Computed values

- CsHS4 (P1, triclinic): r2SCAN+rVV10 shear modulus 8 GPa, Young's modulus 19 GPa